rev-vdW-DF2 run on Ir(C2H4)(acac)(ads) on Ir(100), acac: acetylacetonate finished: minimum Ir-Ir bond length between adsorbate and surface = 2.55 angstrom, minimum adsorbate–surface C–Ir distance = 2.16 angstrom, minimum adsorbate–surface O–Ir distance = 2.00 angstrom, largest Ir-C bond length inside the adsorbate = 2.15 angstrom, length of the longest C-C bond within the adsorbed species = 1.51 angstrom, adsorbate Ir–O bond length = 2.29 angstrom